Simulation summary

LDA (VWN) gives InSb (P63/mmc) (at 1 GPa) (remark: doubtful: it includes the strain energy of another functional's geometry) a ΔH relative to the NaCl-type structure of 34.30 meV atom⁻¹.